First-principles data

formula & symmetry & case & functional & remark & result & experiment \\
\hline
WMoS2Se2 & P3m1 & Sc substituting for Mo, 1 in 4 & LDA & doubtful: it includes the strain energy of another functional's geometry & substitution energy E_sub 0.16 eV & - \\
O3-type NaCrS2 (11-20) & - & 7.1 Å thick film & GGA-PBEsol & - & EA 3.92 eV & - \\
ordered Mg0.5Zn0.5Te0.125Se0.875 & Pm & - & HSE06@PBE & - & calculated Eg 1.88 eV & - \\
ZrNbCN & P4/mmm & - & r²SCAN & - & near-Fermi-level density of states (DOS, window half-width ≈ 0.4 eV) 0.362 states/eV per atom & - \\
ordered In0.5Ga0.5S0.5Se0.5 & R3m & 2D sheet, layer count 3 & PBE+D3(BJ) & - & average nearest-neighbour interatomic distance 2.507 Å; vertical height h between the lowest and highest atoms 21.02 Å; mean interlayer spacing ⟨d⟩ 8.004 Å & - \\
CoWP (001) & Pnma & 6.7 Å thick film & GGA-PBEsol & - & surface energy per unit area 2.85 J/m^2 & - \\
ordered Hf0.25Zr0.5Ti0.25O2 & I-4 & neutral interstitial zirconium (Zr_i), periodic cell with 24 atoms & HSE06 & - & calculated widest gap in the density of states around EF 2.942 eV; calculated HOMO-LUMO gap 0.647 eV & - \\
NaLaOSe (11-20) & R3m & 12.0 Å thick film & r²SCAN & doubtful: it includes the strain energy of another functional's geometry & surface energy per unit area 0.46 J/m^2 & - \\
wurtzite AlP (10-10) & - & 6.7 Å thick film & PBE0@PBE & - & EA 3.37 eV & - \\
Ca4BiAs & I4mm & Ni substituting for As, 1 in 5 & GGA-PBEsol & - & substitution energy E_sub 3.79 eV & - \\
InSe & Pnnm & (010) surface, 11.1 Å film & GGA-PBEsol & - & average nearest-neighbour interatomic distance 2.716 Å; extent of the slab's atomic coordinates along the surface normal 8.335 Å; shortest interatomic distance d_min 2.651 Å & - \\
ordered W0.5Mo0.5Si2 & P4/mmm & neutral antisite silicon on the molybdenum sublattice (Si_Mo), relative to the pure elements, supercell of 24 atoms & MACE-MPA-0 (machine-learned potential) & - & formation enthalpy 4.85 eV & - \\
CeRu2Si2 & I4/mmm & nickel substitutional on silicon (Ni_Si), 10% Ni doping & r²SCAN & - & near-Fermi-level density of states (DOS, window half-width ≈ 0.4 eV) 0.880 states/eV per atom; spin polarization near EF 31.75 %; M_tot per cell 4.23 μ_B; maximum atom-resolved spin moment 0.724 μ_B & - \\
ordered MoS1.5Te0.5 & - & 2D sheet & LDA & - & E_f -0.84 eV atom⁻¹ & - \\
TiTaAgAl3 & Amm2 & neutral aluminum vacancy (V_Al) (site 2 of 3), relative to the pure elements, supercell of 36 atoms & GGA-PBE & - & formation enthalpy 2.30 eV & - \\
ilmenite NiTiO3 & - & - & PBEsol+U & - & maximum atom-resolved spin moment 1.711 μ_B & ordered moment 2.3 μB (for Ni, neutron diffraction) \\
Y2SiGeO7 & Cm & - & TPSS & - & electron band mass 0.48 m₀ & - \\
SnGe10Si & Pm & neutral germanium vacancy (V_Ge) (site 7 of 10), relative to the pure elements, supercell of 24 atoms & GGA-PBEsol & doubtful: it includes the strain energy of another functional's geometry & formation enthalpy 1.37 eV & - \\
CsRbLiInCl6 & F-43m & - & r2SCAN+D3(BJ) & - & average volume per atom 26.3 Å³ per atom & - \\
BeZn3S3Se (11-20) & R3m & 7.5 Å thick film & LDA & - & EA 3.25 eV & - \\
ordered InP0.5Sb0.5 & P3m1 & neutral phosphorus vacancy (V_P), relative to the pure elements, supercell of 36 atoms & PET-OMat-S (machine-learned potential) & - & formation enthalpy 1.75 eV & - \\
In2GaAsSb2 & Pmn21 & selenium substitutional on arsenic (Se_As), substitution level 1/4 & GGA-PBEsol & - & substitution energy E_sub -0.13 eV & - \\
IrPtSi2 & P21/m & neutral Pt vacancy, 32-atom cell, from the pure elements & GGA-PBE & - & formation enthalpy 2.56 eV & - \\
Sc3Al2N5 & Immm & (010) surface, 4.4 Å film & WC & - & EA 2.56 eV & - \\
ordered Sc0.8In0.2N & R-3m & hafnium substitutional on scandium (Hf_Sc) (site 1 of 2), 25% Hf doping & WC & - & calculated HOMO-LUMO gap 0.000 eV & - \\
WSTe & P63mc & sheet, 2 layers & vdW-DF-cx & doubtful & ionization potential 3.33 eV & - \\
PtPdNi2 & Pmmm & - & GGA-PBE & - & magnetic moment per atom 0.55 μ_B/atom & - \\
ordered W0.5Mo0.5Se2 & P-6m2 & scandium substitutional on tungsten (Sc_W), substitution level 1/4 & rev-vdW-DF2 & - & substitution energy E_sub -0.43 eV & - \\
MoRu & P-6m2 & - & GGA-PBEsol & - & near-Fermi-level density of states (DOS, window half-width ≈ 0.2 eV) 0.891 states/eV per atom; average Fermi velocity 5.115 10⁵ m/s & - \\
LiSbTe2 (10-10) & P-3m1 & 11.1 Å thick film & HSE06 & - & ionization potential 5.24 eV & - \\
sinoite (Si2N2O) & - & (110) facet, 18.8 Å thick film & GGA-PBEsol & - & EA 2.99 eV & - \\
Ba2ZrSnO6 & P4/mmm & - & GGA-PBEsol & - & average volume per atom 14.4 Å³ per atom & - \\